Calculated properties

crystal	symmetry	theory	result
C38H8F20Mo2N2O8	P-1	r2SCAN + spin-orbit coupling	valence spin splitting 0.00 meV; valence spin splitting coefficient α 0.00 eV Å; conduction spin splitting 0.00 meV; conduction spin splitting coefficient α 0.00 eV Å
Sb6O5F8	P1	r2SCAN + spin-orbit coupling	valence spin splitting 0.00 meV; conduction spin splitting 43 meV; conduction spin splitting coefficient α 0.20 eV Å
monoclinic NbNaS6	Cc	r2SCAN + spin-orbit coupling	valence spin splitting 2 meV; conduction spin splitting 7 meV
monoclinic TlCsSe4	Cm	r2SCAN + spin-orbit coupling	valence spin splitting 150 meV; conduction spin splitting 110 meV
monoclinic MgCaNa2F6	P21/c	r2SCAN + spin-orbit coupling	valence spin splitting 0.00 meV; valence spin splitting coefficient α 0.00 eV Å; conduction spin splitting 0.00 meV; conduction spin splitting coefficient α 0.00 eV Å
orthorhombic CuBaF5	Immm	r2SCAN + spin-orbit coupling	valence spin splitting 0.00 meV; valence spin splitting coefficient α 0.00 eV Å; conduction spin splitting 0.00 meV; conduction spin splitting coefficient α 0.00 eV Å
monoclinic Ir2ZrHfAs2	Pm	r2SCAN + spin-orbit coupling	valence spin splitting 7 meV; conduction spin splitting 0.00 meV; conduction spin splitting coefficient α 0.08 eV Å
Sr2HfO4	Pbam	r2SCAN + spin-orbit coupling	valence spin splitting 0.00 meV; valence spin splitting coefficient α 0.00 eV Å; conduction spin splitting 0.00 meV; conduction spin splitting coefficient α 0.00 eV Å
C4H4CdN6S4	C2/c	r2SCAN + spin-orbit coupling	valence spin splitting 0.00 meV; valence spin splitting coefficient α 0.00 eV Å; conduction spin splitting 0.00 meV; conduction spin splitting coefficient α 0.00 eV Å
triclinic TlNaP2O7	P-1	r2SCAN + spin-orbit coupling	valence spin splitting 0.00 meV; valence spin splitting coefficient α 0.00 eV Å; conduction spin splitting 0.00 meV; conduction spin splitting coefficient α 0.00 eV Å
monoclinic Na3AlP2O8	C2/m	r2SCAN + spin-orbit coupling	valence spin splitting 0.00 meV; valence spin splitting coefficient α 0.00 eV Å; conduction spin splitting 0.00 meV; conduction spin splitting coefficient α 0.00 eV Å
Ca2ScTaO6	P21/c	r2SCAN + spin-orbit coupling	valence spin splitting 0.00 meV; valence spin splitting coefficient α 0.00 eV Å; conduction spin splitting 0.00 meV; conduction spin splitting coefficient α 0.00 eV Å
Ag5PS4Br2	Amm2	r2SCAN + spin-orbit coupling	valence spin splitting 7 meV; conduction spin splitting 0.00 meV; conduction spin splitting coefficient α 0.05 eV Å
monoclinic Fr2SiS4	C2/m	r2SCAN + spin-orbit coupling	valence spin splitting 0.00 meV; valence spin splitting coefficient α 0.00 eV Å; conduction spin splitting 0.00 meV; conduction spin splitting coefficient α 0.00 eV Å
orthorhombic RuSbAs	Pmn21	r2SCAN + spin-orbit coupling	valence spin splitting 57 meV; conduction spin splitting 52 meV
orthorhombic InK2Cl3	Pmmn	r2SCAN + spin-orbit coupling	valence spin splitting 0.00 meV; valence spin splitting coefficient α 0.00 eV Å; conduction spin splitting 0.00 meV; conduction spin splitting coefficient α 0.00 eV Å